Calculated properties

| crystal | space group | functional | volume per atom [Å³/atom] |
|---|---|---|---|
| Mn2Rh2CoIrSi2 | P-4m2 | GGA-PBEsol | 12.5 |